First-principles data

Lu(ClO4)3·3H2O (P-1) was studied in r²SCAN+rVV10, where its electrons per atom (filled shells, Lu 5d) equals 1.2, its band centre from the valence band top (filled shells, Lu 5d) equals -4.41 eV, its electrons per atom (filled shells, Lu 4f) equals 14, its band centre from the valence band top (filled shells, Lu 4f) equals -1.93 eV, its electrons per atom (filled shells, H 1s) equals 0.3 and its band centre from the valence band top (filled shells, H 1s) equals -6.81 eV.
Mg30CoAlO32 (P4/mmm) was studied in r²SCAN+U, where its electrons per atom (filled shells, Co 3d) equals 7.9, its band centre from the valence band top (filled shells, Co 3d) equals -0.74 eV, its electrons per atom (filled shells, Al 3p) equals 0.7, its band centre from the valence band top (filled shells, Al 3p) equals -7.20 eV, its electrons per atom (filled shells, O 2p) equals 5.5 and its band centre from the valence band top (filled shells, O 2p) equals -5.34 eV.
Within r²SCAN, La4CoCd (F-43m) is found to have an electrons per atom (filled shells, Cd 4d) of 9.9 and a band centre from the Fermi level (filled shells, Cd 4d) of -8.79 eV.
FeAlTeO6 (P-31c) was studied in r²SCAN+U, where its electrons per atom (filled shells, Te 5p) equals 1.2, its band centre from the valence band top (filled shells, Te 5p) equals -5.42 eV, its electrons per atom (filled shells, O 2p) equals 5.1 and its band centre from the valence band top (filled shells, O 2p) equals -2.68 eV.
Within r²SCAN+rVV10, chalcopyrite InAlAs2 (I-42d) is found to have an electrons per atom (filled shells, As 4p) of 3.8 and a band centre from the valence band top (filled shells, As 4p) of -2.54 eV.
maslovite (BiPtTe) was studied in r²SCAN+rVV10, where its electrons per atom (filled shells, Te 5s) equals 1.8, its band centre from the Fermi level (filled shells, Te 5s) equals -12.13 eV, its electrons per atom (filled shells, Te 5p) equals 4.2 and its band centre from the Fermi level (filled shells, Te 5p) equals -3.99 eV.
Within r²SCAN, Mg17AuAl11 (Cm) is found to have an electrons per atom (filled shells, Au 5d) of 9.7, a band centre from the Fermi level (filled shells, Au 5d) of -5.57 eV, an electrons per atom (filled shells, Al 3p) of 3.1 and a band centre from the Fermi level (filled shells, Al 3p) of -3.21 eV.
Within r²SCAN, Ti6Al7 (R-3m) is found to have an electrons per atom (filled shells, Ti 3d) of 2.9, a band centre from the Fermi level (filled shells, Ti 3d) of -1.23 eV, an electrons per atom (filled shells, Al 3p) of 2.5 and a band centre from the Fermi level (filled shells, Al 3p) of -3.57 eV.
Nb4SiC2 (Cmcm) was studied in r²SCAN, where its electrons per atom (filled shells, Nb 4d) equals 4.1, its band centre from the Fermi level (filled shells, Nb 4d) equals -3.34 eV, its electrons per atom (filled shells, Si 3p) equals 2.8, its band centre from the Fermi level (filled shells, Si 3p) equals -3.83 eV, its electrons per atom (filled shells, C 2p) equals 3.2 and its band centre from the Fermi level (filled shells, C 2p) equals -4.48 eV.
Within r²SCAN, Sr3Rh4Ga4 (I-43m) is found to have an electrons per atom (filled shells, Rh 4d) of 8.5, a band centre from the Fermi level (filled shells, Rh 4d) of -2.36 eV, an electrons per atom (filled shells, Ga 4s) of 1.4, a band centre from the Fermi level (filled shells, Ga 4s) of -6.46 eV, an electrons per atom (filled shells, Ga 4p) of 2.3 and a band centre from the Fermi level (filled shells, Ga 4p) of -2.36 eV.
C10H5BrCl2N2 (P21) was studied in r²SCAN+rVV10, where its electrons per atom (filled shells, C 2p) equals 2.7, its band centre from the valence band top (filled shells, C 2p) equals -4.84 eV, its electrons per atom (filled shells, H 1s) equals 0.7, its band centre from the valence band top (filled shells, H 1s) equals -5.57 eV, its electrons per atom (filled shells, N 2p) equals 3.6 and its band centre from the valence band top (filled shells, N 2p) equals -3.40 eV.
K3Ce2NpSe6 (C2/m) was studied in r²SCAN+rVV10, where its electrons per atom (filled shells, Np 5f) equals 4.2, its band centre from the valence band top (filled shells, Np 5f) equals -0.78 eV, its electrons per atom (filled shells, Se 4p) equals 4.8 and its band centre from the valence band top (filled shells, Se 4p) equals -2.76 eV.
Within r²SCAN, Na4ScIn3Si8O24 (C2) is found to have an electrons per atom (filled shells, Sc 3d) of 1.1, a band centre from the valence band top (filled shells, Sc 3d) of -2.71 eV, an electrons per atom (filled shells, In 5s) of 0.5, a band centre from the valence band top (filled shells, In 5s) of -5.34 eV, an electrons per atom (filled shells, In 5p) of 0.7 and a band centre from the valence band top (filled shells, In 5p) of -3.57 eV.
Within r²SCAN, RhAgIn2 (P4/mmm) is found to have an electrons per atom (filled shells, In 5p) of 2.2 and a band centre from the Fermi level (filled shells, In 5p) of -3.98 eV.
ZrNi8Zn3 (P3m1) was studied in r²SCAN, where its electrons per atom (filled shells, Zr 4d) equals 3.4, its band centre from the Fermi level (filled shells, Zr 4d) equals -2.84 eV, its electrons per atom (filled shells, Ni 3d) equals 8.9, its band centre from the Fermi level (filled shells, Ni 3d) equals -2.07 eV, its electrons per atom (filled shells, Zn 3d) equals 10 and its band centre from the Fermi level (filled shells, Zn 3d) equals -7.35 eV.
La2AgBi (P4/mmm) was studied in r²SCAN+rVV10, where its electrons per atom (filled shells, La 5d) equals 2.2, its band centre from the Fermi level (filled shells, La 5d) equals -1.97 eV, its electrons per atom (filled shells, La 4f) equals 0.2, its band centre from the Fermi level (filled shells, La 4f) equals -1.53 eV, its electrons per atom (filled shells, Ag 4d) equals 9.8 and its band centre from the Fermi level (filled shells, Ag 4d) equals -4.95 eV.